Calculated properties

formula; method; shortest bond from adsorbate Al to surface Cu [Å]; shortest bond from adsorbate Al to surface Al [Å]; shortest bond from adsorbate C to surface Al [Å]; longest Al-C bond length within the adsorbate [Å]; longest C-C bond length within the adsorbate [Å]
Al(C2H5)Cp adsorbed on Al/Cu-terminated θ-CuAl2(101); rev-vdW-DF2; 2.31; 3.02; 2.32; 2.23; 1.53